Simulation summary

- manganese dioxide (MnO₂) (Cmmm, #65): r²SCAN+U density 4.98 g/cc, formation energy ΔEcp relative to the most competing phases 102 meV/atom, DOS at EF 0.13 per eV per atom; vs lab value: MnO2 (nsutite (γ-MnO2)): density = 4.86 g/cm³ (calculated from cell; natural, about 6-7% Mn2+ with OH, X-ray)
- LiMn₄AsSe₃ (Cm, #8): DFT (r2SCAN) theoretical min. direct gap 1.35 eV
- AgBaTeF (P4/nmm, #129): DFT-PBE formation energy per atom -2.0 eV per atom
- (H3O)V4O10 (Pc): r²SCAN+U magnetic moment per atom 0.0 μB per atom
- bismuth selenoiodide (BiSeI) (P3m1, #156): an optimally tuned hybrid (PBE-based, with a spin-orbit correction) theoretical band gap indirectness (E_dir − Eg) from the optimally tuned hybrid 0.00 eV
- Re₂Ni₃Ir₄ (P4/mmm, #123): DFT (r2SCAN) bulk elastic modulus 328 GPa
- Cd(OH)Cl·4H2O (P1): r²SCAN+rVV10 V/N 10 Å³ per atom
- Au₃In (Pmmn, #59): DFT (r2SCAN) density 15.91 g/cc, atomisation energy per atom 3.31 eV per atom, DOS at EF 0.292 per eV per atom
- Li₃AuC₄ (I4/mmm, #139): DFT (r2SCAN) electronic contribution to the dielectric constant from r2SCAN 3.74
- PZO (PbZrO₃) (Pnma, #62): DFT (r2SCAN) density 7.59 g/cc, formation energy ΔEcp relative to the most competing phases 112 meV/atom, atomisation energy per atom 6.04 eV per atom; vs lab value: PbZrO3 (Pbam): density = 8.3 g/cm³
- K₂NaYBi₂ (Ibam, #72): r²SCAN+rVV10 V/N 38 Å³ per atom
- Co₃Rh₄In (Im3̄m, #229): DFT (r2SCAN) density 10.45 g/cc, atomisation energy per atom 4.85 eV per atom, DOS at EF 0.57 per eV per atom
- quadruple perovskite CaCu3Mn4O12 (Im-3): r²SCAN+U density 5.72 g/cc, formation energy ΔEcp relative to the most competing phases -2 meV/atom
- T-YTaO4 (I41/a): DFT-PBE theoretical electronic band gap 4.4 eV; vs lab value: YTaO4 (phase not stated): optical gap = 5.2 eV (luminescence excitation spectrum)
- LiFeP (P4/nmm, #129), spin polarization neglected: DFT (r2SCAN) density 3.95 g/cc, atomisation energy per atom 3.75 eV per atom, DOS at EF 0.45 per eV per atom
- SrMg₂As₂ (I4/mmm, #139): DFT-PBE density 3.84 g/cc, formation energy ΔEcp relative to the most competing phases 117 meV/atom, atomisation energy per atom 2.96 eV per atom
- Yb₄Bi₃ (I4̄3d, #220): DFT-PBE formation energy per atom -0.8 eV per atom
- Ti₃Ru₂Os₃Be₂ (R3̄m, #166): DFT (r2SCAN) shear modulus μ 94 GPa, Young modulus 250 GPa
- Be₃Ga₂B₂S₉ (P1, #1): DFT (r2SCAN) magnetic moment per atom 0.0 μB per atom
- Hf2Ti2Cu3 (P6/mmm): DFT (r2SCAN) density 9.77 g/cc, formation energy ΔEcp relative to the most competing phases 46 meV/atom, atomisation energy per atom 4.93 eV per atom, DOS at EF 1.15 per eV per atom
- Ag₃SO₄ (Fm3̄m, #225): r²SCAN+D4 density 6.42 g/cc, formation energy ΔEcp relative to the most competing phases -40 meV/atom
- Gd2CBr2 (P-3m1): HSE06+D3 V/N 24 Å³ per atom
- cubic perovskite potassium nickel trifluoride: r²SCAN+U theoretical min. direct gap 5.11 eV; vs lab value: band gap = 6.2 eV (cubic perovskite, approximate value)
- SrCd₂I₆ (P3̄m1, #164): r²SCAN+rVV10 V/N 39 Å³ per atom